Computed values

Au2Rb4Te [I4/mmm] by DFT (r2SCAN) -> density 4.86 g cm⁻³, energy of cohesion 2.40 eV atom⁻¹
PtCa [Cmcm] by DFT (r2SCAN) -> density 8.57 g cm⁻³, decomposition energy ΔE_d (compound minus competing phases) 33 meV per atom, energy of cohesion 4.82 eV atom⁻¹, total DOS at the Fermi energy 0.13 per eV per atom
ThO2 [Fm-3m] by r2SCAN+U -> density 9.98 g cm⁻³ [expt.: density 10 g/cm³ (face-centred cubic)]
FeCsGeO4 [F-43m] by r2SCAN+U+rVV10 -> density 3.81 g cm⁻³
Sr4LiB3N6 [Im-3m] by DFT (r2SCAN) -> density 3.81 g cm⁻³, decomposition energy ΔE_d (compound minus competing phases) -39 meV per atom, energy of cohesion 5.28 eV atom⁻¹ [expt.: density 3.797 g/cm³ (cubic, X-ray density)]
RhGeAs [Pmn21] by DFT (r2SCAN) -> density 8.20 g cm⁻³, decomposition energy ΔE_d (compound minus competing phases) 41 meV per atom, energy of cohesion 4.49 eV atom⁻¹, total DOS at the Fermi energy 0.23 per eV per atom
VCaH4 [P4/mmm] by DFT (r2SCAN) -> density 2.84 g cm⁻³, decomposition energy ΔE_d (compound minus competing phases) 106 meV per atom, energy of cohesion 3.05 eV atom⁻¹, total DOS at the Fermi energy 0.17 per eV per atom
CsRb2Br3 [P-3m1] by DFT (r2SCAN) -> density 3.43 g cm⁻³, decomposition energy ΔE_d (compound minus competing phases) 5 meV per atom, energy of cohesion 3.02 eV atom⁻¹
AgAsS2 [P2_1/c] by DFT (PBE) -> density 4.46 g cm⁻³, decomposition energy ΔE_d (compound minus competing phases) 15 meV per atom, energy of cohesion 3.02 eV atom⁻¹ [expt.: AgAsS2 (smithite, C2/c): density 4.88 g/cm³]
spinel V2MnO4 by DFT (r2SCAN) -> density 4.85 g cm⁻³, energy of cohesion 5.89 eV atom⁻¹ [expt.: density 4.76 g/cm³ (cubic spinel, pycnometry)]
BiSb2S2 [C2/m] by r2SCAN+D4 -> density 6.18 g cm⁻³, decomposition energy ΔE_d (compound minus competing phases) 25 meV per atom
Tl2Sn2S3 [C2/c] by DFT (r2SCAN) -> density 6.14 g cm⁻³, decomposition energy ΔE_d (compound minus competing phases) -14 meV per atom, energy of cohesion 3.27 eV atom⁻¹ [expt.: Tl2Sn2S3 (monoclinic): density 6.54 g/cm³]